Computed values

* Ba4PSn (space group P4/mmm, no. 123): DFT (PBEsol) (remark: without LO-TO splitting) ω_max(Γ) 181 cm^-1
* ordered Mg0.5Hg0.5SnAs1.5P0.5 (space group P1, no. 1), (001) plane strained biaxially by +2.25%, remaining dimensions unchanged: DFT (r2SCAN) (remark: without LO-TO splitting) ω_max(Γ) 316 cm^-1
* F6LiMoNa2 (space group Fm-3m, no. 225): AM05 (remark: without LO-TO splitting) ω_max(Γ) 568 cm^-1
* Pb4S3Se2Sn (space group I4mm, no. 107): DFT (PBEsol) (remark: without LO-TO splitting) ω_max(Γ) 201 cm^-1